Calculated properties

| crystal | space group | case | measured | functional | remark | result |
|---|---|---|---|---|---|---|
| alpha-cristobalite SiO2(001) slab | - | 5.3 Å thin film | bulk SiO2 (phase not stated): band gap 9.0 eV (indirect) | HSE06@PBE | - | calculated band gap 5.3 eV |
| NbMoS4 | #187 | Ta at the Nb position, 1 out of 4 | - | SevenNet-0 (machine-learned potential) | doubtful: it includes the strain energy of another functional's geometry | energy of substitution -0.2 eV |
| GeSi9 | #1 | neutral Si vacancy (site 3 of 9), 30-atom simulation cell, Ge-rich chemical potentials | - | optB88-vdW | doubtful: it includes the strain energy of another functional's geometry | ΔE_f 2.4 eV |
| Sn2GeSi5 | #160 | neutral antisite Sn on the Ge sublattice, simulation box of 32 atoms | - | PBEsol | - | average DOS within approximately ±0.4 eV of the Fermi level 0.078 states/eV per atom |
| Co3Ru | #221 | - | - | AM05 | - | net magnetic moment μ 0.7 μ_B/atom |
| Pb2Al3GaO8 | #1 | - | - | PBEsol | doubtful | hole effective mass (harmonic mean over directions) 1.609 m0 |
| FeCo3 | #123 | - | - | r²SCAN+rVV10 | - | average DOS within approximately ±0.4 eV of the Fermi level 0.699 states/eV per atom; spin polarization near E_F -64.44 %; highest spin magnetic moment among all atomic sites 2.896 Bohr magnetons |
| TaNbGa6 | #123 | - | - | r2SCAN | - | a-axis length 3.789 Å; cell length c 8.692 Å |
| Pt2GeSi(100) slab | #31 | 3.6 Å thin film | - | PBE | doubtful: it includes the strain energy of another functional's geometry | surface formation energy 0.9 J m-2 |
| wurtzite HgTe(10-10) slab | - | 8.0 Å thin film | HgTe (F-43m): ionisation energy 5.5 eV (photoelectric threshold) | PBEsol | - | VBM depth below vacuum 4.9 eV |
| TiTaC2 | #123 | Zr at the Ta position, 1 out of 8 | - | PBE | - | energy of substitution 0.0 eV |
| K2TiF6(10-10) slab | #164 | 5.0 Å thin film | - | PBE | - | VBM depth below vacuum 7.2 eV |